Computed values

- ordered Na0.75Li0.25S [P-6m2], (11-20) surface plane, 6.5 Å thin film: DFT-LDA ionization energy 4.20 eV
- rock-salt zirconium nitride, (001) surface plane, 4.6 Å thin film: optB88-vdW (remark: doubtful: it includes the strain energy of another functional's geometry) specific surface energy 1.72 J/m²
- ruthenium, (10-10)-oriented film, ~12 Å thick, outermost Ru replaced by Fe: DFT (PBE) magnetization M 0.48 μ_B/atom
- HfSn2S6 [C2/m]: DFT-LDA (remark: doubtful: the gap is so narrow that the bands may be inverted) electron effective mass 0.69 m_0
- Ga4TeSe2S [P3m1], P substituting for Te, 1 in 4: PBE+D3(BJ) calculated largest gap near E_F 0.340 eV, calculated highest occupied to lowest unoccupied eigenvalue gap 0.000 eV
- rhombohedral bismuth [R-3m], (10-11) surface plane, 18.9 Å thin film: DFT-LDA average DOS within approximately ±0.2 eV of the Fermi level 0.240 states/eV per atom
- KMgScN2 [P-4m2], Sb substituting for Mg, 1 in 8: DFT (PBE) (remark: doubtful) net magnetic moment of the simulation cell (spin only) 0.173 Bohr magnetons, maximum local spin moment 0.007 Bohr magnetons
- phenacite-type germanium nitride, (0001) surface plane, 4.7 Å thin film: DFT (PBE) mean nearest-neighbour distance 1.804 Å, geometric slab thickness excluding atomic radii 3.848 Å, minimum nearest-neighbour distance 1.746 Å